DFT results

Within scalar-relativistic r2SCAN, a two-atom system of uncharged Nb and Tl in free space (putative electronic ground state) is found to have a HOMO eigenvalue at an interatomic distance of 1.4 Å of -4.23 eV, a HOMO eigenvalue at an interatomic distance of 1.5 Å of -4.05 eV, a HOMO eigenvalue at an interatomic distance of 1.6 Å of -3.91 eV, a HOMO eigenvalue at an interatomic distance of 1.8 Å of -3.70 eV, a HOMO eigenvalue at an interatomic distance of 2 Å of -3.98 eV and a HOMO eigenvalue at an interatomic distance of 2.2 Å of -3.82 eV. A surface O atom (bonded to Ga, Zn and In, and to Zr of the adsorbate; 1.7 Å below the adsorbate-free surface's top heavy atom) beside intact adsorbed Zr(NMe2)4 on bare, unpassivated amorphous InGaZnO4 (surface coverage 0.86 nm⁻²) was studied in PBEsol ΔSCF on r2SCAN+rVV10 geometries (remark: its lab check passed, but had no case like this; one small patch, and a learned potential made the glass; partly dissociated, with a bond stretched by over 18%), where its O 1s binding energy (referenced to the vacuum level of the adsorbate-free surface, calibrated to one measured line) equals 535.99 eV and its O 1s binding energy shift relative to the substrate peak equals -0.10 eV. Within harmonic transition-state theory on rev-vdW-DF2, the reaction CH2NH2* → CH2* + NH2* on Mo(110) (remark: this method missed its lab check on barriers) is found to have a log10 k_f(200 °C) in s⁻¹ of 5.5, a log10 k_f(300 °C) in s⁻¹ of 6.9, a log10 k_f(400 °C) in s⁻¹ of 7.9 and a base-10 logarithm of the per-site reverse rate constant in s⁻¹ at 300 °C and unit coverages of -2.9. the dissociation of adsorbed CH2NH into adsorbed CH2N and H on Rh(111) was studied in harmonic transition-state theory on rev-vdW-DF2 (remark: this method missed its lab check on barriers), where its log10 k_f(200 °C) in s⁻¹ equals 4.0, its log10 k_f(300 °C) in s⁻¹ equals 5.7, its log10 k_f(400 °C) in s⁻¹ equals 6.9, its base-10 logarithm of the per-site reverse rate constant in s⁻¹ at 300 °C and unit coverages equals 2.7 and its reactive sticking coefficient at 300 °C (log10) equals 0.0. the gas-phase dissociation SiH3CH2SiH2Me → SiH3CHSiH2CH3 + H (parent molecule: 1,3-disilabutane) was studied in ωB97M-V//ωB97X-D3(BJ) (remark: not checked against measurements), where its bond strength (BDE, 0 K) equals 4.20 eV. Within ωB97M-V//ωB97X-D3(BJ), the gas-phase dissociation SiH3(hfac)⁻ → SiH3 + hfac⁻ (hfac: hexafluoroacetylacetonato) (remark: not checked against measurements) is found to have an E_diss at 0 K of 2.21 eV. an isolated pair of neutral Cr and Sb atoms (lowest electronic state found, spin-unrestricted) was studied in scalar-relativistic r2SCAN, where its difference between the numbers of majority- and minority-spin electrons at 0.8 Å equals 1, its difference between the numbers of majority- and minority-spin electrons at 0.9 Å equals 1, its difference between the numbers of majority- and minority-spin electrons at 1.2 Å equals 5, its difference between the numbers of majority- and minority-spin electrons at 1.3 Å equals 5, its difference between the numbers of majority- and minority-spin electrons at 1.4 Å equals 5 and its difference between the numbers of majority- and minority-spin electrons at 1.5 Å equals 5. the reaction Al(iPr-amd)(C2H5)2* → Al(iPr-amd)(C2H5)* + C2H5* on Al/Co-terminated CoAl(110) (iPr-amd: N,N'-diisopropylacetamidinate) was studied in harmonic transition-state theory on RPBE//rev-vdW-DF2 (remark: the saddle has no imaginary mode on a rigid slab; the reactant is unbound in this method, so this means little), where its log10 k_f(200 °C) in s⁻¹ equals 7.2, its log10 k_f(300 °C) in s⁻¹ equals 7.9 and its log10 k_f(400 °C) in s⁻¹ equals 8.4. Within ωB97M-V//ωB97X-D3(BJ), the gas-phase dissociation P(vinyl)⁺ (rearranged) → P + C2H3⁺ (remark: not checked against measurements) is found to have an E_diss at 0 K of 3.50 eV. Within transition-state theory on r2SCAN+rVV10, Mo(CO)6 adsorbed on a full inhibitor layer of hexanethiol (bound by HexSH → C6H13S* + ½ H2; 6.1 per nm²), less one molecule per cell, on clean W(110) surface (1.48 nm² periodic slab, gas held at 10 Pa) (remark: not checked against measurements; the reference layer relaxed to a lower form; with estimated vibrations) is found to have a log10 of the equilibrium fractional coverage by the intact molecule at 250 °C, ignoring reactions of -8.6. Within r2SCAN, an O atom (bonded to 3 In and 1 Zn at 1.96 to 2.32 Å) in indium zinc oxide (amorphous, 1 In per 1 Zn) (quenched sample no. 3, free of defects) (remark: such values missed their lab check; a learned potential made the glass) is found to have a ¹⁷O quadrupolar coupling constant C_Q of 3.06 MHz and a quadrupole asymmetry parameter η of 0.35. Within transition-state theory on rev-vdW-DF2//r2SCAN+rVV10 (no better than guessing on published processes), the initial uptake of tetrakis(dimethylamido)hafnium with no inhibitor on a-MoO3 (4.1 OH/nm², model of Mo native oxide) vs. a-HfO2 (6.7 OH/nm²) (partial pressure of the precursor: 10 Pa) (remark: this method missed its lab check on sticking probabilities; first steps on ideal surfaces, not a film's selectivity; one patch of a glass that a learned potential made; this approach missed its lab check on selectivity; uptake on oxidised Mo may be too high) is found to have a log₁₀ of the uptake-rate ratio of oxidized Mo to HfO2 at 150 °C of 0.0, a log₁₀ of the uptake-rate ratio of oxidized Mo to HfO2 at 250 °C of 0.0 and a log₁₀ of the uptake-rate ratio of oxidized Mo to HfO2 at 350 °C of 0.2.